{"compound": "Na3NiGe3", "space_group": "Cmcm", "method": "derived from a sum over the Fermi surface (r2SCAN on LDA's structure, without spin-orbit coupling)", "ratio of the highest to the middle plasma frequency": 4.4}